Formula; Symmetry; Functional; Result
ordered TiGe0.5Si1.5; C222_1; DFT-r2SCAN; "L* value 76; a* coordinate in CIELAB color space 0.00; CIELAB b* 2; chroma in the CIE L*a*b* colour space 2"
Sm3CeRb3Se8; R-3m; r²SCAN+rVV10; formation energy from the elements -1.98 eV/atom
double perovskite WCoBa2O6; -; r²SCAN+U; "elastic constant C11 202 GPa; elastic constant C12 111 GPa; elastic constant C44 88.8 GPa"
SnCo3La2; R-3m; DFT-r2SCAN; "average volume of lanthanum atoms by Bader partitioning 21.6 Å3; average volume of cobalt atoms by Bader partitioning 17.5 Å3; average volume of tin atoms by Bader partitioning 24.7 Å3"
PdLi4SbO6; C2; DFT-r2SCAN; "electron effective mass at 10° from the a axis 2.8 mₑ; electron effective mass at 10° from the normal to the ab plane 5.2 mₑ; electron effective mass along the b axis 5.7 mₑ"
Ta2Rb4S11; Pca2_1; DFT-HSE06; "calculated minimum direct energy gap 2.61 eV; calculated SOC-corrected band gap 2.60 eV; calculated minimum direct band gap with spin-orbit coupling 2.60 eV"
Ga3ZnAu4Sr2; P-4m2; DFT-r2SCAN; "modulus of the zinc nuclear quadrupole coupling e²Qq/h 7.74 MHz; position of the highest-frequency peak in the zinc NQR spectrum 2.32 MHz"
Rh3Y4Si; Pmm2; DFT-r2SCAN; "V_zz(Si) -0.57 ×10²¹ V/m²; η of the EFG at Si 0.93"
o-SiP2; Pbam; r²SCAN+rVV10; "ratio of bulk to shear moduli (K/G) 1.40; compressional wave velocity 4.59 km/s; shear-wave speed c_s 2.77 km/s; average elastic wave velocity v_m 3.07 km/s; θ_D 333 K; minimum lattice thermal conductivity 0.75 W/(m·K)"
GaZnHfSc; F-43m; DFT-r2SCAN; average volume per atom 18.0 Å³ per atom
Y5ScS6; C2/m; DFT-r2SCAN; "real part ε_1 of the complex permittivity for 633 nm light -7.1; absorptive part ε_2 of the complex permittivity for 633 nm light 2.0"
InNiFe2N; P4/mmm; DFT-r2SCAN; "elastic constant C11 297 GPa; elastic constant C12 88.5 GPa; elastic constant C13 111 GPa; elastic constant C33 282 GPa; elastic constant C44 81.7 GPa; elastic constant C66 75.5 GPa"
CuHgPuO5; C2/c; DFT-r2SCAN; average volume per atom 15.1 Å³ per atom
Ga6Cu3Ca2; P-62m; DFT-r2SCAN; "unscreened free-carrier plasma energy ħω_p 4.12 eV; lowest of the three principal unscreened plasma energies 3.35 eV; energy of the lowest plasmon mode 13.48 eV; −Re(ε)/Im(ε) at a wavelength of 633 nm 0.44; solar absorptivity of the opaque material 34 %; luminous transmittance T_lum for a 10 nm thin film 24 %"
Cu2CdGeTe2Se2; C2; GW (G₀W₀@HSE06); "quasiparticle weight at the valence band maximum 0.75; quasi-particle pole strength at the conduction band bottom 0.78"
PdFe2Nb8Sb4; I-42m; DFT-r2SCAN; density of electronic states at ε_F 0.39 per eV per atom
BiCoP2O8; P-3m1; r²SCAN+U; absolute local spin moment on Co including SOC 3.09 Bohr magnetons
CaNi2Sb2; I4/mmm; DFT-r2SCAN; "closest Ni–Sb contact distance 2.49 Å; closest Ca–Sb contact distance 3.40 Å"
Zn2Pd3Zr; P-3m1; DFT-r2SCAN; "unscreened free-carrier plasma energy ħω_p 4.20 eV; lowest of the three principal unscreened plasma energies 3.27 eV; energy of the lowest plasmon mode 12.83 eV; −Re(ε)/Im(ε) at a wavelength of 633 nm 0.19; solar absorptivity of the opaque material 40 %; luminous transmittance T_lum for a 10 nm thin film 37 %"
Y3CBiN; P-3m1; DFT-r2SCAN; "C_abs/V of a small sphere in water (400–700 nm) 23 μm²/μm³; C_abs/V of a small sphere in water (700–1350 nm) 7.3 μm²/μm³"
Ag3ZnAl3; R3m; DFT-r2SCAN; "average volume of silver atoms by Bader partitioning 23.1 Å3; average volume of zinc atoms by Bader partitioning 18.4 Å3; average volume of aluminum atoms by Bader partitioning 10.7 Å3"
Pb3I4Br2; R-3m; r²SCAN+rVV10 shifted to the HSE06 gap; "refractive index at 589 nm (E ⊥ c) 2.57; n (E ∥ c, λ = 589 nm) 2.49"
ScKF4; C2/m; r²SCAN shifted to the HSE06 gap; "optical absorption edge at 1 μm⁻¹ (direct transitions only) 9.03 eV; calculated E_onset − E_g 0.30 eV; optical absorption edge at 10 μm⁻¹ (direct transitions only) 9.35 eV; coefficient of direct absorption for 589 nm light 0.00 per μm; theoretical maximum power conversion efficiency of a 0.5 μm thick solar cell from direct absorption 0.0 %"
RhNi2Fe; I4/mmm; DFT-r2SCAN; "closest Fe–Rh contact distance 2.55 Å; d_NN(Ni–Ni) 2.55 Å"
Re3NiLa5O16; P-1; r²SCAN+U; "slope of E_g versus pressure -4.0 meV/GPa; calculated dE_g/d ln V 0.61 eV; calculated volume deformation potential of the minimum direct band gap 0.43 eV; logarithmic derivative of the magnetic moment with respect to volume 0.10; bulk modulus under hydrostatic loading 152 GPa"
C26H36NiO4P2; P-1; r²SCAN+rVV10; "effective electron mass at 9° to the [10−1] direction 2.7 mₑ; effective electron mass at 3° to the [101] direction 3.9 mₑ; electron effective mass at 5° from the normal to the ac plane 20 mₑ"
Sn2GaLa6; P-62m; DFT-r2SCAN; density of electronic states at ε_F 0.69 per eV per atom
IrSrSi; Cmce; DFT-r2SCAN; "imaginary part of the interband dielectric function at 0.5 eV 23; imaginary part of the interband dielectric function at 0.75 eV 34; imaginary part of the interband dielectric function at 1 eV 21; imaginary part of the interband dielectric function at 1.25 eV 14; imaginary part of the interband dielectric function at 1.5 eV 13; imaginary part of the interband dielectric function at 2 eV 8.1"
InYS2; R3m; r²SCAN+rVV10; formation energy from the elements -1.61 eV/atom
MgV2O10P2; P2_1/c; r²SCAN+U; "ratio of bulk to shear moduli (K/G) 1.74; compressional wave velocity 7.38 km/s; shear-wave speed c_s 4.21 km/s; average elastic wave velocity v_m 4.68 km/s; θ_D 619 K; minimum lattice thermal conductivity 1.7 W/(m·K)"
BiRh2Ti2Sb; Pm; DFT-r2SCAN; average volume per atom 19.6 Å³ per atom
NbMnLaSrO6; Pc; r²SCAN+U; "modulus of the lanthanum nuclear quadrupole coupling e²Qq/h 52.4 MHz; position of the highest-frequency peak in the lanthanum NQR spectrum 11.1 MHz; V_zz(Mn) -0.59 ×10²¹ V/m²; η of the EFG at Mn 0.86; modulus of the manganese nuclear quadrupole coupling e²Qq/h 4.68 MHz; position of the highest-frequency peak in the manganese NQR spectrum 1.27 MHz"